GGA-PBE predicts that O6SW in P4mm (remark: doubtful) has an electron effective mass of 0.57 m_e. GFN1-xTB (tight binding) predicts that TiO2 in P3121 (+1% uniaxial strain along [11-20]) has an electron effective mass of 1.99 m_e. As measured, unstrained TiO2 (anatase, I41/amd) has an electron mass of 1 m_e (smallest effective mass, slightly oxygen-deficient). GGA-PBEsol predicts that AlCu2GaO4 in C2/m has an electron effective mass of 0.53 m_e. GGA-PBE predicts that Na2S in P6_3/mmc (at 8 GPa) has an electron effective mass of 0.26 m_e. GGA-PBE gives HfO8Ti2Zr in Pm an electron effective mass of 1.05 m_e. LDA gives CdO7Zn6 in Imm2 an electron effective mass of 0.07 m_e. PBEsol+D3(BJ) predicts that SeSr3Te2 in P-6m2 has an electron effective mass of 0.47 m_e. r²SCAN predicts that LaLuSc2O6 in P-3m1 (+1% biaxial strain in the (0001) plane) has an electron effective mass of 0.96 m_e. revTPSS gives wurtz-stannite Cu2MgSe4Si (-4.5% uniaxial strain along [100], other dimensions held) an electron effective mass of 0.15 m_e. PBEsol+SOC gives S8Sn3Ti in R-3m an electron effective mass of 0.63 m_e. PBE+D3(BJ) gives Sn3SSe5 in P3m1 an electron effective mass of 0.28 m_e. GLLB-SC gives a two-dimensional crystal of BiSbTe3 an electron effective mass of 0.11 m_e. GGA-PBEsol gives a two-dimensional crystal of BiFS2Sr an electron effective mass of 0.10 m_e. GGA-PBEsol predicts that Rb5Cl3Br2 in Immm (+0.5% biaxial strain in the (001) plane) has an electron effective mass of 0.40 m_e. revTPSS gives Cd3O8Sc2Sn in Cm (+3% uniaxial strain along [001], other dimensions held) an electron effective mass of 0.29 m_e. WC predicts that ordered InCl0.5Br0.5 in R-3m (remark: doubtful) has an electron effective mass of 0.24 m_e. GGA-PBE gives Br4InNa in R-3m an electron effective mass of 0.31 m_e. GGA-PBE gives GeSi2 in Imma (at 6 GPa) (remark: doubtful) an electron effective mass of 0.30 m_e. GGA-PBE predicts that Ba2SbTaO6 in Fm-3m has an electron effective mass of 0.67 m_e. GGA-PBE predicts that Ni2Ti2N3F3 in R3 (+2% biaxial strain in the (0001) plane, other dimensions held) (remark: doubtful) has an electron effective mass of 1.54 m_e. revTPSS predicts that La3N3O4Si2 in Immm has an electron effective mass of 0.46 m_e. PBE+D3(BJ) gives AlGa2InSe4 in P3m1 (+2% biaxial strain in the (0001) plane) (remark: doubtful) an electron effective mass of 0.10 m_e. GGA-PBEsol gives BaCaO6Sn2 in Imm2 an electron effective mass of 0.33 m_e. RPBE gives cubic O3PbTi in Pm-3m (remark: doubtful) an electron effective mass of 0.68 m_e. GGA-PBE predicts that ordered Zr0.25Ti0.75O2 in C222 has an electron effective mass of 0.69 m_e. rSCAN gives Ba2NbO6Sc in P4/mmm (remark: doubtful) an electron effective mass of 0.47 m_e. GGA-PBE predicts that rhombohedral Al4C3 has an electron effective mass of 0.35 m_e. GGA-PBE predicts that AlGaIn4P6 in Cm (+3% uniaxial strain along [100], other dimensions held) has an electron effective mass of 0.05 m_e. LDA predicts that ordered InSe0.5S0.5 in Pm (remark: doubtful: the gap is so narrow that the bands may be inverted) has an electron effective mass of 0.07 m_e. GGA-PBE predicts that BaFe2HfO6 in R3 (-1% biaxial strain in the (10-10) plane) (remark: doubtful) has an electron effective mass of 6.67 m_e. revPBE predicts that GaInO6Sc2 in R3 (-3% uniaxial strain along [0001], other dimensions held) has an electron effective mass of 0.41 m_e. r2SCAN+D3(BJ) predicts that Al2As5Ga2In in Cm (-1% biaxial strain in the (001) plane) has an electron effective mass of 0.09 m_e.